* YCo2Al9 (P6/mmm): r²SCAN modulus of rigidity 56.2 GPa, Young's modulus of elasticity 142 GPa, Poisson ratio (ν) 0.26, ρ_calc 3.73 g/cc, modulus of hydrostatic compression 100 GPa, universal anisotropy index A^U 0.29
* Ti5Sb (Cmmm, no. 65): r²SCAN modulus of rigidity 50.7 GPa, Young's modulus of elasticity 132 GPa, Poisson ratio (ν) 0.30, ρ_calc 5.61 g/cc, modulus of hydrostatic compression 110 GPa, universal anisotropy index A^U 2.7
* Zr4AgIn5 (P4/mmm, no. 123): r²SCAN modulus of rigidity 45.5 GPa, Young's modulus of elasticity 118 GPa, Poisson ratio (ν) 0.30, ρ_calc 8.09 g/cc, modulus of hydrostatic compression 96.9 GPa, universal anisotropy index A^U 0.99
* Zr6PtIn2 (P-62m, no. 189): r²SCAN modulus of rigidity 51.9 GPa, Young's modulus of elasticity 134 GPa, Poisson ratio (ν) 0.29, ρ_calc 8.04 g/cc, modulus of hydrostatic compression 106 GPa, universal anisotropy index A^U 0.05
* Ca7GeN6 (Pbcn, no. 60): r²SCAN modulus of rigidity 55.4 GPa, Young's modulus of elasticity 136 GPa, Poisson ratio (ν) 0.23, ρ_calc 3.33 g/cc, modulus of hydrostatic compression 83.6 GPa, universal anisotropy index A^U 0.19
* MgNb2S4 (Pnnm): r²SCAN modulus of rigidity 61.0 GPa, Young's modulus of elasticity 150 GPa, Poisson ratio (ν) 0.23, ρ_calc 4.44 g/cc, modulus of hydrostatic compression 92.2 GPa, universal anisotropy index A^U 0.21
* Sc8C3NS3 (R-3m, no. 166): r²SCAN modulus of rigidity 94.1 GPa, Young's modulus of elasticity 226 GPa, Poisson ratio (ν) 0.20, ρ_calc 3.59 g/cc, modulus of hydrostatic compression 126 GPa, universal anisotropy index A^U 0.09
* MgIn4SnS8 (R3m, no. 160): r²SCAN modulus of rigidity 18.6 GPa, Young's modulus of elasticity 51.1 GPa, Poisson ratio (ν) 0.37, ρ_calc 4.29 g/cc, modulus of hydrostatic compression 65.9 GPa, universal anisotropy index A^U 1.5
* Hf4Pd (I4/mmm): r²SCAN modulus of rigidity 48.2 GPa, Young's modulus of elasticity 127 GPa, Poisson ratio (ν) 0.32, ρ_calc 13.2 g/cc, modulus of hydrostatic compression 115 GPa, universal anisotropy index A^U 1.6
* MgHfIrIn (P4mm): r²SCAN modulus of rigidity 53.4 GPa, Young's modulus of elasticity 133 GPa, Poisson ratio (ν) 0.25, ρ_calc 11.2 g/cc, modulus of hydrostatic compression 83.0 GPa, universal anisotropy index A^U 1.1
* FeCo5Ga2 (I4/mmm, no. 139): r²SCAN modulus of rigidity 91.8 GPa, Young's modulus of elasticity 235 GPa, Poisson ratio (ν) 0.28, ρ_calc 8.78 g/cc, modulus of hydrostatic compression 180 GPa, universal anisotropy index A^U 0.89
* La2CuScS5 (Cmc21): r²SCAN modulus of rigidity 41.2 GPa, Young's modulus of elasticity 106 GPa, Poisson ratio (ν) 0.29, ρ_calc 4.76 g/cc, modulus of hydrostatic compression 81.8 GPa, universal anisotropy index A^U 0.17
* Dy2Cr2C3 (C2/m, no. 12): r²SCAN modulus of rigidity 77.6 GPa, Young's modulus of elasticity 200 GPa, Poisson ratio (ν) 0.29, ρ_calc 8.24 g/cc, modulus of hydrostatic compression 157 GPa, universal anisotropy index A^U 0.65
* PtIn6Ge2O9 (Fm-3m, no. 225): r²SCAN modulus of rigidity 56.4 GPa, Young's modulus of elasticity 149 GPa, Poisson ratio (ν) 0.32, ρ_calc 7.56 g/cc, modulus of hydrostatic compression 140 GPa, universal anisotropy index A^U 0.47
* natrochalcite-type NaCo2Mo2O10H3: r²SCAN+U modulus of rigidity 33.4 GPa, Young's modulus of elasticity 85.4 GPa, Poisson ratio (ν) 0.28, ρ_calc 4.07 g/cc, modulus of hydrostatic compression 62.9 GPa, universal anisotropy index A^U 0.27
* Mg4P2O (I4/mmm, no. 139): r²SCAN modulus of rigidity 62.1 GPa, Young's modulus of elasticity 152 GPa, Poisson ratio (ν) 0.22, ρ_calc 2.68 g/cc, modulus of hydrostatic compression 90.7 GPa, universal anisotropy index A^U 0.08
* Sm2Te4O11 (C2/c, no. 15): r²SCAN modulus of rigidity 38.7 GPa, Young's modulus of elasticity 95.0 GPa, Poisson ratio (ν) 0.23, ρ_calc 6.39 g/cc, modulus of hydrostatic compression 52.5 GPa, universal anisotropy index A^U 1.1
* Gd3Ni (Pnma): r²SCAN modulus of rigidity 21.3 GPa, Young's modulus of elasticity 55.3 GPa, Poisson ratio (ν) 0.30, ρ_calc 8.07 g/cc, modulus of hydrostatic compression 45.3 GPa, universal anisotropy index A^U 0.11
* CaRuO4 (Pbcn, no. 60): r²SCAN modulus of rigidity 22.0 GPa, Young's modulus of elasticity 60.9 GPa, Poisson ratio (ν) 0.38, ρ_calc 4.32 g/cc, modulus of hydrostatic compression 77.7 GPa, universal anisotropy index A^U 4.8
* NbPt9Ga2 (P4/mmm, no. 123): r²SCAN modulus of rigidity 84.4 GPa, Young's modulus of elasticity 227 GPa, Poisson ratio (ν) 0.34, ρ_calc 18.1 g/cc, modulus of hydrostatic compression 243 GPa, universal anisotropy index A^U 0.20
* Zr3Ti3Sn2Si (P-62m): r²SCAN modulus of rigidity 68.0 GPa, Young's modulus of elasticity 172 GPa, Poisson ratio (ν) 0.26, ρ_calc 6.36 g/cc, modulus of hydrostatic compression 119 GPa, universal anisotropy index A^U 0.70
* Ba3Nb2O7 (I4/mmm, no. 139): r²SCAN modulus of rigidity 69.6 GPa, Young's modulus of elasticity 179 GPa, Poisson ratio (ν) 0.29, ρ_calc 6.50 g/cc, modulus of hydrostatic compression 141 GPa, universal anisotropy index A^U 0.36
* SrZn2P2 (P-3m1, no. 164): r²SCAN modulus of rigidity 47.0 GPa, Young's modulus of elasticity 115 GPa, Poisson ratio (ν) 0.23, ρ_calc 4.55 g/cc, modulus of hydrostatic compression 70.1 GPa, universal anisotropy index A^U 0.29
* Ti2O(PO4)2 (C2/m): r²SCAN modulus of rigidity 63.9 GPa, Young's modulus of elasticity 159 GPa, Poisson ratio (ν) 0.25, ρ_calc 3.36 g/cc, modulus of hydrostatic compression 86.9 GPa, universal anisotropy index A^U 1.3
* Ca2ScWO6 (C2/m, no. 12): r²SCAN+U modulus of rigidity 79.9 GPa, Young's modulus of elasticity 207 GPa, Poisson ratio (ν) 0.29, ρ_calc 5.50 g/cc, modulus of hydrostatic compression 167 GPa, universal anisotropy index A^U 0.33
* Rh4Pt5Zn (P4/mmm, no. 123): r²SCAN modulus of rigidity 100 GPa, Young's modulus of elasticity 265 GPa, Poisson ratio (ν) 0.32, ρ_calc 16.7 g/cc, modulus of hydrostatic compression 249 GPa, universal anisotropy index A^U 0.24
* Mg2In2Bi3 (P-1): r²SCAN+rVV10 modulus of rigidity 13.7 GPa, Young's modulus of elasticity 36.6 GPa, Poisson ratio (ν) 0.34, ρ_calc 7.38 g/cc, modulus of hydrostatic compression 35.2 GPa, universal anisotropy index A^U 0.97
* ScMnSi (P-62m, no. 189): r²SCAN modulus of rigidity 74.5 GPa, Young's modulus of elasticity 178 GPa, Poisson ratio (ν) 0.20, ρ_calc 4.30 g/cc, modulus of hydrostatic compression 97.2 GPa, universal anisotropy index A^U 0.30 [measured: density = 4.44 g/cm³ (Fe2P type, X-ray density, X-ray diffraction)]
* C13H23N3O3 (P1, no. 1): r²SCAN+rVV10 modulus of rigidity 4.9 GPa, Young's modulus of elasticity 13.1 GPa, Poisson ratio (ν) 0.33, ρ_calc 1.30 g/cc, modulus of hydrostatic compression 12.8 GPa, universal anisotropy index A^U 1.6
* ZnBeTe2 (P-4m2, no. 115): r²SCAN+rVV10 modulus of rigidity 32.2 GPa, Young's modulus of elasticity 81.2 GPa, Poisson ratio (ν) 0.26, ρ_calc 5.43 g/cc, modulus of hydrostatic compression 56.5 GPa, universal anisotropy index A^U 0.48
* Co6Ga5Ge (Cmmm, no. 65): r²SCAN modulus of rigidity 86.9 GPa, Young's modulus of elasticity 226 GPa, Poisson ratio (ν) 0.30, ρ_calc 9.17 g/cc, modulus of hydrostatic compression 186 GPa, universal anisotropy index A^U 0.37
* Ti2WC3 (C2/m): r²SCAN modulus of rigidity 220 GPa, Young's modulus of elasticity 533 GPa, Poisson ratio (ν) 0.21, ρ_calc 8.62 g/cc, modulus of hydrostatic compression 306 GPa, universal anisotropy index A^U 0.09